First-principles data

## In1 O19 Ta7 (P-6c2, no. 188)
HSE06 results
smallest vertical energy difference, up to 5 eV, between the electron band and the next band near the conduction band edge in HSE06: 0.00 eV

## La4 O9 Sr3 (Cc, no. 9)
HSE06 results
smallest vertical energy difference, up to 5 eV, between the electron band and the next band near the conduction band edge in HSE06: 0.05 eV

## Ba3 Bi2 O8 (R-3m, no. 166)
HSE06 results
smallest vertical energy difference, up to 5 eV, between the electron band and the next band near the conduction band edge in HSE06: 0.61 eV

## wakefieldite (YVO4)
HSE06 results
smallest vertical energy difference, up to 5 eV, between the electron band and the next band near the conduction band edge in HSE06: 0.76 eV

## spinel MgGa2O4
HSE06 results
smallest vertical energy difference, up to 5 eV, between the electron band and the next band near the conduction band edge in HSE06: 2.88 eV

## brownmillerite Sr2In2O5 (Ima2)
HSE06 results
smallest vertical energy difference, up to 5 eV, between the electron band and the next band near the conduction band edge in HSE06: 2.85 eV

## Ga6 La4 O15 (Ima2, no. 46)
HSE06 results
smallest vertical energy difference, up to 5 eV, between the electron band and the next band near the conduction band edge in HSE06: 1.44 eV

## Mg1 O6 Pb2 U1 (P21/c, no. 14)
HSE06 results
smallest vertical energy difference, up to 5 eV, between the electron band and the next band near the conduction band edge in HSE06: 0.04 eV

## ordered MgGe0.5Si0.5N2 (Pmn21, no. 31)
HSE06 results
smallest vertical energy difference, up to 5 eV, between the electron band and the next band near the conduction band edge in HSE06: 1.71 eV

## ordered Ba0.5Sr0.5ZrO3 (P4/mmm, no. 123)
HSE06 results
smallest vertical energy difference, up to 5 eV, between the electron band and the next band near the conduction band edge in HSE06: 0.00 eV

## ordered Ga0.75Al0.25N (Cm, no. 8)
HSE06 results
smallest vertical energy difference, up to 5 eV, between the electron band and the next band near the conduction band edge in HSE06: 1.90 eV

## wurtzite-derived ZnSiN2
HSE06 results
smallest vertical energy difference, up to 5 eV, between the electron band and the next band near the conduction band edge in HSE06: 1.92 eV

## O4 Sb2 Sr1 (C2/m, no. 12), carriers: electrons
HSE06 results
smallest vertical energy difference, up to 5 eV, between the electron band and the next band near the conduction band edge in HSE06: 0.04 eV

## fergusonite LaNbO4 (C2/c)
HSE06 results
smallest vertical energy difference, up to 5 eV, between the electron band and the next band near the conduction band edge in HSE06: 0.12 eV

## β-NaFeO2-type ZnGeN2
HSE06 results
smallest vertical energy difference, up to 5 eV, between the electron band and the next band near the conduction band edge in HSE06: 2.48 eV

## Al2 In1 N3 (Cmc21, no. 36)
HSE06 results
smallest vertical energy difference, up to 5 eV, between the electron band and the next band near the conduction band edge in HSE06: 2.37 eV